With DFT (LDA), we obtain for magnesium germanium nitride (R3m, No. 160) (+1% biaxial strain in the (0001) plane) (remark: doubtful) a lowest optical phonon at the zone centre (negative if imaginary) of 168.9 cm⁻¹. With PET-OMat-S (machine-learned potential), we obtain for CuZr intermetallic (Pm$\bar{3}$m, No. 221) an energy of formation of -0.1 eV/atom.